First-principles data

crystal	symmetry	case	theory	remark	result
indium gallium zinc oxide (InGaZnO₄)	P2/m	W at the Ga position (W_{Ga}), Ga and Zn ordered in rows, charge +1, spin 1, about Cs symmetry, nucleus: Ga with 4 O at 1.88 to 1.90 Å, 3.19 Å from the atom with the most spin	DD-PBE0 on HSE06 geometries	the isotropic part lacks core polarization	A_iso(⁶⁹Ga) 117 MHz; anisotropic part (A∥ − a_iso)/2 of the ⁶⁹Ga hyperfine interaction 2.14 MHz
*CH₂CNH → *CH₂CN + *H on the Co/Si-terminated CoSi₂(110) facet	-	-	rev-vdW-DF2	this method missed its lab check	activation energy from the adsorbed reactant 1.26 eV; transition-state level on the energy profile, with the gas-phase reactant as zero -1.16 eV
surface reaction MoO₂I₂_ads → MoO₂I_ads + I_ads on Mo(110) with 14.3 × 10¹⁴ cm⁻² of preadsorbed Zn	-	in-plane cell area 1.12 nm²	harmonic transition-state theory on RPBE//rev-vdW-DF2	may be too fast, as any rise to the separated fragments isn't counted	base-10 logarithm of the reactive sticking coefficient at 300 °C -6.1
titanium(IV) carbide (TiC)	Fm3̄m	Y solute, rich limits from the elemental reference phases or the onset of spontaneous vacancy formation, neglecting secondary compound phases	r²SCAN	this method missed its lab check; this route is in doubt	equilibrium Ea for Ti-vacancy-assisted diffusion from the ground-state site, Ti-rich 9.56 eV; equilibrium Ea for Ti-vacancy-assisted diffusion from the ground-state site, C-rich 8.76 eV
shorted FeCAP made of (001)-oriented Pca21 Hf₀.₅Zr₀.₅O₂ and W(110) electrodes	-	8 cation planes thick, ordered alloy, bcc W strained to fit the film, abrupt single-domain model, polarization counted from cubic fluorite, with Mo in place of all the outermost cations and 1 O added for each outermost cation at its top interface	PBEsol on r²SCAN+rVV10 geometries	not checked against measurements; sensitive to spin; such voltages were far off in lab checks, mostly with the wrong sign	internal bias voltage at zero displacement field (top minus bottom electron barrier height) 0.35 V
SiHCl2 adsorbed on Si-terminated tetragonal WSi2(112) precovered with 4.0 N(CH3)2 per nm²	-	1.24 nm² cell	r²SCAN+rVV10//rev-vdW-DF2	the same calculation in rev-vdW-DF2 missed its lab check on clean surfaces; an adsorbed state may be short-lived	change in E_ads with respect to the pristine surface (positive = less strongly bound) 0.60 eV
amorphous In-Zn-O with In:Zn = 1:3	-	Zn atom (bonded to 4 O; 2.54 Å from the defect) at interstitial H (charge +1; as a hydroxyl; nearest metals Zn at 2.3 Å, Zn at 2.5 Å, In at 2.6 Å, In at 2.9 Å and Zn at 2.9 Å)	r²SCAN	not checked against measurements; a learned potential made the glass; includes a lasting rearrangement of the glass; without the cell's charged background, about 0.2 eV higher per unit of positive charge; with the core hole its sign may differ	Zn 1s binding energy shift in the initial-state approximation, relative to the Zn mean in the pristine film -0.18 eV; initial-state Zn 1s core-level binding energy shift relative to the same atom in the defect-free structure 0.13 eV
α-Al₂O₃(0001) hydroxylated to 15.3 bridging OH/nm²	-	reaction O-H* + TiCp(NMe2)3 → O-Ti(C5H5)(NMe2)2* + HNMe2 (first ligand exchange), in-plane supercell area of 1.37 nm²	HSE06-D3(BJ)//r²SCAN+rVV10	other bonds change too	calculated electronic gap of the thin slab model with its surface states following the reaction and release of any volatile product 3.42 eV; E_HOMO (slab, vs. vacuum, after reaction, any gas product removed) -5.41 eV; E_LUMO of the reacted slab vs. vacuum (any gas-phase product removed) -1.99 eV
clean Pt(111)	-	ordered monolayer of the alcohol C8H18O (R-OH → RO* + ½ H2, R = octyl)	BEEF-vdW on rev-vdW-DF2 geometries	this kind of calculation missed its lab check	surface coverage that minimizes the energy per molecule (out of 3.75, 4.28 and 5) 3.75 molecules/nm²
bare (010) β-Ga₂O₃	-	surface Ga atom (bonded to 3 O, and to C of the adsorbate; 0.1 Å above the adsorbate-free surface's top heavy atom) beside reacted GaMe3 (split into C2H6Ga (on O) and CH3 (on Ga)), areal coverage of 0.73 per square nanometer	r²SCAN+rVV10	the surface is metastable, as it has a lower form; other products may be lower	shortest Ga-O bond distance 1.87 Å; maximum Ga–O bond length 1.91 Å; interatomic distance of the Ga-C bond (substrate to adsorbate) 1.95 Å
β-Si3N4(0001) with 6.0 Si-H and 6.0 NH per nm²	-	O atom (bonded to N of the surface) of reacted O3 (split into OH (with H from the slab, on Si), O (on Si) and O (on N)), areal coverage of 0.67 per square nanometer	PBEsol ΔSCF on r²SCAN+rVV10 geometries	not checked against measurements; other products may be lower; less sure, as electrons probably drifted into a level that the hole pulls down	BE(O 1s) − BE(O 1s, O bonded to O in O₃ gas) -4.94 eV
shorted FeCAP made of (111)-oriented Pca21 ZrO₂ and Ru(0001) electrodes	-	6 cation planes thick, hcp Ru strained to fit the film, abrupt single-domain model, polarization counted from cubic fluorite, with 1/2 O removed and 1/2 N added for each outermost cation at its top interface, polarized toward the top interface, at the interface that the polarization points toward	r²SCAN+rVV10	not checked against measurements	maximum O–cation rumpling at the film's termination (positive for O outward) 0.47 Å
titanium disilicide (TiSi₂)	Fddd	self-supporting film (orientation (010), thickness 0.62 nm), a < b < c, 9 atomic layers thick, both surfaces Si-terminated and cut 0.72 Å above the next Ti layer, ordered H adlayer of 4.9 atoms/nm² on the top surface	RPBE on rescaled r²SCAN geometries	-	density of states at the Fermi energy per conductor atom 0.402 states/(eV atom)
isolated Zn atom on bare Ge(100) with tilted surface dimers in p(2×2) order	-	unreacted on the surface	rev-vdW-DF2	the same calculation in r2SCAN+rVV10 missed its lab check	single-atom adsorption strength relative to the gas-phase atom (higher = more strongly bound) 0.86 eV
clean Al(111)	-	ordered monolayer of the phosphonic acid C12H24F3O3P (R-PO(OH)2 → RPO3H* + ½ H2, R = 12,12,12-trifluorododecyl), grafting density 3.63 molecules/nm², 1 per simulation cell	r²SCAN+rVV10 on rev-vdW-DF2 geometries	this kind of calculation missed its lab check; such changes were mostly too negative; a thicker slab binds a little more weakly	Φ_coated − Φ_uncoated -0.95 eV
amorphous-state GaF₃	-	reaction Ga(Me2amd)2* + F* + H(Me2amd)(g) → Ga(Me2amd)3* + HF(g) (Me2amd = N,N'-dimethylacetamidinate) at a top Ga atom (originally bonded to 5 F), surface area of 1.39 nm² per cell	ωB97M-V//r²SCAN+rVV10	not checked against measurements; a state may be metastable; crowded by its periodic images; one site of one small amorphous model	reaction energy of the ligand's uptake 0.16 eV
hydroxylated rutile SnO2(110), with 4.7 terminal OH and 4.7 bridging OH per nm²	-	surface O atom (bonded to 2 Sn, and to In of the adsorbate; 0.7 Å below the adsorbate-free surface's top heavy atom) beside the adsorbed product of the step O-InMe2* + H2O → O-InMe(OH)* + CH4 (earlier: InMe3 binds at O-H and loses Me as CH4), coverage 0.78 per nm²	r²SCAN+rVV10	the product may have lower forms	interatomic distance between bonded O and Sn atoms 2.06 Å; interatomic distance of the O-In bond (substrate to adsorbate) 2.10 Å
amorphous SiO₂ slab bearing 4.1 OH per square nanometer of surface	-	band of the O-H stretch of hydrogen-bonded OH bonded to Si (the highest in wavenumber of 3 such; one mode per cell) at the reacting site after the step O-H* + SiMe3(NEt2) → O-SiMe2(NEt2)* + CH4, in-plane cell area of 1.5 nm²	GGA-PBEsol	one small patch, and a learned potential made the glass; the product may have lower forms	average bond length for the stretching mode 1.007 Å
amorphous Ga-Zn-O with Ga:Zn = 1:1	-	Zn atom (bonded to 4 O; 3.80 Å from the defect) at an O vacancy (charge 0; the missing O was bonded to 2 Ga and 1 Zn; nearest metals Ga at 1.7 Å, Zn at 1.9 Å, Ga at 2.9 Å, Ga at 3.0 Å and Ga at 3.6 Å)	HSE06 on r²SCAN geometries	such values missed their lab check; a learned potential made the glass; includes a lasting rearrangement of the glass	⁶⁷Zn quadrupole coupling constant (C_Q) 10.9 MHz
non-crystalline In–Ga–Zn oxide with [In]:[Ga]:[Zn] = 3:1:1	-	O atom (bonded to 1 In, 1 Ga and 1 Zn; 3.92 Å from the defect) at an O vacancy holding one H (charge -1; as H on metal; the missing O was bonded to 2 In and 2 Zn; nearest metals Zn at 1.7 Å, Zn at 1.9 Å, In at 2.4 Å, Zn at 2.5 Å and Ga at 3.2 Å)	LAK on r²SCAN geometries	such values missed their lab check; a learned potential made the glass; it may ionize in a larger cell; metals trap two of the electrons, and in HSE06 such forms are almost never as stable as charge +1; includes a lasting rearrangement of the glass	¹⁷O quadrupolar coupling constant C_Q -3.59 MHz
gaseous TiCl(NMe2)	-	name: chloro(dimethylamido)titanium	binary-encounter-Bethe (BEB) theory on G0W0 levels//ωB97X-D3(BJ)	not checked against measurements	rate coefficient for ionization by electron impact (Maxwell–Boltzmann distribution, k_BT_e = 2 eV) 8.6e-16 m³/s; rate coefficient for ionization by electron impact (Maxwell–Boltzmann distribution, k_BT_e = 3 eV) 5.3e-15 m³/s; rate coefficient for ionization by electron impact (Maxwell–Boltzmann distribution, k_BT_e = 5 eV) 2.8e-14 m³/s; rate coefficient for ionization by electron impact (Maxwell–Boltzmann distribution, k_BT_e = 10 eV) 1.3e-13 m³/s
cubic SrTiO₃ (Pm-3m) with Sb/(Sb+Ti) = 3.7% (6.2×10²⁰ cm⁻³)	-	periodic neutral impurities, r2SCAN lattice of the undoped host, spin-orbit coupling neglected	TASK on r²SCAN geometries	the same calculation in HSE06 missed its lab check; forms that distort the whole host were lower	EF − E_VBM 2.925 eV; electron optical mass 0.754 m0; bare plasma energy 1.07 eV
solid Lu(C10H10F7O2)3(phen) (C10H10F7O2 has SMILES CC(C)(C)C(=O)C=C([O-])C(F)(F)C(F)(F)C(F)(F)F)	-	molecular solid, space group: P21/c, formula units per primitive cell: 4, packing: hypothetical, from the Dy analog	rev-vdW-DF2	-	mean Lu-O bond length 2.261 Å; mean Lu-N bond length 2.513 Å; min. intermol. C-H dist. 2.76 Å; min. intermol. F-H dist. 2.48 Å; shortest intermolecular C···C distance 3.41 Å
zirconium(IV) silicate (ZrSiO₄)	I4₁/amd	vacancy-vacancy pair (Vac_{O}–Vac_{O}), charge -3, spin 1/2, about C1 symmetry, nucleus: Zr with 6 O at 2.20 to 2.68 Å and 1 Zr at 3.09 Å, with the most spin	HSE	not checked against measurements	⁹¹Zr quadrupole coupling constant CQ 24.5 MHz; quadrupolar asymmetry parameter ηQ 0.71
Al(dmap)(CH3)2 adsorbed on Al/Cu-terminated θ-CuAl2(101)	-	dmap: 1-dimethylamino-2-propoxide	detailed balance with unit sticking on r²SCAN+rVV10//rev-vdW-DF2	the same calculation in rev-vdW-DF2 missed its lab check on binding energies	log10 of the desorption rate constant in s⁻¹ at 200 °C 1.0; log10 of the desorption rate constant in s⁻¹ at 300 °C 3.9; log10 of the desorption rate constant in s⁻¹ at 400 °C 5.9
ruthenium on the scandium sublattice at the (113)[11̄0] symmetric tilt CSL boundary (Σ = 11) in the L1_2 phase of Al₃Sc	-	lowest-energy site, one solute atom per 1.11 nm²	r²SCAN	-	distance between the ruthenium solute and its closest aluminum neighbor 2.50 Å; distance between the ruthenium solute and its closest scandium neighbor 3.05 Å; Q_Bader(Ru solute) -3.12 e; Voronoi cell volume of the Ru solute 15.9 Å³
diamond(100)-(2×1) with each dimer atom capped by one H	-	etch step (*C)2(*CH)CH + NF2(g) → (*C)2(*CH)C• + NHF2(g) (NF2• taking H), simulation cell of 1.01 nm²	r²SCAN+rVV10	-	N-H distance at the transition state (a bond that the reaction forms) 1.13 Å; scissile C–H bond length in the transition structure 1.60 Å; lower bound on the wavenumber of the unstable (imaginary) mode at the TS 255 1/cm
aluminum at the coherent Rh(111)//Ru(0001) interphase boundary	-	Γ = 1/0.75 atoms/nm², 1:1 interface supercell, twisted by 0°, Ru lattice strained -0.6% and -0.6%	r²SCAN	this method missed its lab check; an idealized interface, with no sites tried inside the Ru; the host has moments that may be an artifact; the conductor would break within itself first	effect of solute on work of separation, per solute atom, Rice-Wang (positive = cohesion-enhancing, negative = embrittling), Ru-side fracture surface carrying the solute 1.29 eV; change in the Griffith work of interfacial separation due to the solute (solute on the Ru fracture surface) 0.28 J m⁻²
baddeleyite (zirconium(IV) oxide)	-	Si-Nb pair (Si_{Zr}–Nb_{Zr}), charge -1, spin 1, about C1 symmetry, nucleus: Zr with 7 O at 2.07 to 2.26 Å, 3.45 Å from the atom with the most spin	DD-PBE0 on HSE06 geometries	hardly checked against measurements for such a metal; the isotropic part is numerically unsure by about 3 MHz; the isotropic part lacks core polarization	isotropic hyperfine parameter a for zirconium-91 -3.70 MHz
substitutional Sn on the Al site at the Σ3 (112)[11̄0] symmetric tilt grain boundary of CsCl-type RhAl	-	solute on the Al site 1.3 Å away from the interface plane, boundary area of 0.87 nm² per solute atom	r²SCAN	not checked against measurements	solute segregation energy, referenced to a substitutional site in bulk RhAl (negative values favour segregation) -0.64 eV
amorphous In-Zn oxide (In:Zn = 1:2)	-	Zn atom (bonded to 4 O; 3.26 Å from the defect) at interstitial H (charge -1; as H on metal; nearest metals Zn at 1.8 Å, In at 2.0 Å, Zn at 2.8 Å, Zn at 3.0 Å and In at 3.0 Å)	HSE06 on r²SCAN geometries	such values missed their lab check; a learned potential made the glass; usually not the lowest form at this charge	⁶⁷Zn quadrupole coupling constant (C_Q) 23.5 MHz
inward hopping of C at the Sc termination of ScSi(010)	-	c < a < b setting, C at 1.7 nm⁻², most stable surface site → most stable subsurface site ≤ 2.15 Å deep	r²SCAN+rVV10 on rescaled rev-vdW-DF2 geometries	not checked against measurements; run without spin, though it may be magnetic	effective barrier for the overall process, ZPE not included 0.79 eV